Calculated properties

Crystal, Space group, Case, Theory, Remark, Transition-state energy for splitting N2 in RPBE [eV]
IrBe, Pm-3m, (1 1 0) facet, RPBE, "on (110), next to Be and Ir, at a higher saddle than the lowest, with the bond at 1.26 Å", 1.36